Simulation summary

r2SCAN predicts that Ba2Pt3CuGe4 (space group P-4m2, tetragonal) has a color coordinate L* of 79, a CIELAB a* of 1, a CIELAB b* (+ yellow, − blue) of 10 and a CIELAB chroma of 10.
r2SCAN predicts that Y6PtP2Se3 (space group C2/m) has a color coordinate L* of 53, a CIELAB a* of 4, a CIELAB b* (+ yellow, − blue) of -7 and a CIELAB chroma of 8.
r2SCAN gives Y6Si2Se3S (space group C2/m) a color coordinate L* of 63, a CIELAB a* of 1, a CIELAB b* (+ yellow, − blue) of 4 and a CIELAB chroma of 4.
r2SCAN predicts that Y2RuGa (space group P4/mmm, tetragonal) has a color coordinate L* of 77, a CIELAB a* of 0.00, a CIELAB b* (+ yellow, − blue) of 4 and a CIELAB chroma of 4.
r2SCAN predicts that B2 YCd (space group Pm-3m, cubic) has a color coordinate L* of 75, a CIELAB a* of -1, a CIELAB b* (+ yellow, − blue) of 2 and a CIELAB chroma of 3.
r2SCAN gives YbNiGa2 (space group Cmcm, orthorhombic) a color coordinate L* of 77, a CIELAB a* of -1, a CIELAB b* (+ yellow, − blue) of 4 and a CIELAB chroma of 4.
r2SCAN gives Zn6Ga12Sn (space group R-3m, rhombohedral) a color coordinate L* of 93, a CIELAB a* of 0.00, a CIELAB b* (+ yellow, − blue) of 0.00 and a CIELAB chroma of 0.00.
r2SCAN predicts that Sc2PdAl3 (space group R-3m) has a color coordinate L* of 79, a CIELAB a* of -1, a CIELAB b* (+ yellow, − blue) of 10 and a CIELAB chroma of 10.
r²SCAN+rVV10 predicts that FGT (space group P6_3/mmc, hexagonal) has a color coordinate L* of 76, a CIELAB a* of -7, a CIELAB b* (+ yellow, − blue) of 9 and a CIELAB chroma of 12.
r2SCAN gives Sc6C2PSe3 (space group C2/m, monoclinic) a color coordinate L* of 69, a CIELAB a* of -2, a CIELAB b* (+ yellow, − blue) of 4 and a CIELAB chroma of 5.
r2SCAN predicts that Co3RuSb8 (space group P2/m) has a color coordinate L* of 78, a CIELAB a* of -2, a CIELAB b* (+ yellow, − blue) of -2 and a CIELAB chroma of 3.
r2SCAN gives Hf2ZrPt (space group P4/mmm, tetragonal) a color coordinate L* of 83, a CIELAB a* of 0.00, a CIELAB b* (+ yellow, − blue) of 7 and a CIELAB chroma of 7.